Simulation summary

(110)-oriented Nb1 Sn1 Ta1 surface (I4mm), 12.4 Å thick film by r²SCAN+SOC -> surface energy per unit area 1.69 J/m2
Ca2 Cd1 I6 (C2/m), neutral V_I center (next to 2 Ca and 1 Cd), 27-atom supercell by r²SCAN+rVV10 -> net spin magnetization integrated over the cell 1 μB, largest on-site spin moment 0.324 μB
TiAgAuGa (P4/nmm) by hybrid DFT (HSE06) -> calculated VBM–CBM gap 0.00 eV
C2 Si1 Ti1 (P6_3mc), Ga_Si center, 1/8 substitution by AM05 (remark: doubtful: it includes the strain energy of another functional's geometry) -> substitution energy 2.11 eV
Ag2HgGeS4 (I-42m) by DFT (LDA) -> calculated highest occupied to lowest unoccupied eigenvalue gap 0.017 eV
TiAl3-type TaPd3, Pt_Pd center (site 2 of 2), 1/27 substitution by hybrid DFT (HSE06) -> D(E) averaged from about 0.4 eV below to about 0.4 eV above EF 0.277 states/eV per atom
Ce1 Ga6 Pd1 (P4/mmm), Li_Ga center (next to 5 Ga), 1/24 substitution by DFT-PBEsol -> largest on-site spin moment 0.348 μB
ZrWMo2S8 (P3m1), In substituting for Mo (site 2 of 2), 1 in 8 by r²SCAN+rVV10 -> substitution energy 4.67 eV
Cu1 Hf1 Mg1 Zn1 (F-43m) by DFT-PBEsol -> atomic volume 16.0 Å3/atom
Co1 In4 (Pm-3m) by hybrid DFT (HSE06) -> atomic volume 24.2 Å3/atom
(110)-oriented In1 Pd1 Rh1 Y1 surface (F-43m), 4.7 Å thick film by hybrid DFT (HSE06) -> calculated VBM–CBM gap 0.00 eV
(0001)-oriented Ag6 Al1 surface (R-3), 7.0 Å thick film by DFT (LDA) (remark: doubtful: it includes the strain energy of another functional's geometry) -> surface energy per unit area 1.33 J/m2